* cubic GaAgCs$_2$F$_6$ (No. 225), (1 1 0) facet, 9.5 Å thick layer: CHGNet 0.3.0 (machine-learned potential) specific surface energy 0.24 J/m²